Task: estimate the r2SCAN meta-GGA result for BaSr2LaRh [P4/mmm].
Answer: net moment 0.04 μB/atom